Computed values

With optB86b-vdW, we obtain for BaSrCu2Sb2 (Imm2, orthorhombic) (remark: doubtful: it includes the strain energy of another functional's geometry) a ΔE_mix vs. P63/mmc BaCuSb and P63/mmc SrCuSb of 8.023 meV per atom.